Simulation summary

crystal  space group  system  functional  result
Cd2ZnSeTe2  Imm2  (010) surface, 6.5 Å film  LDA  IP 5.3 eV
Sc8Te  P-62m  -  WC  electronic density of states near the Fermi level (within about 0.4 eV) 1.223 states/eV per atom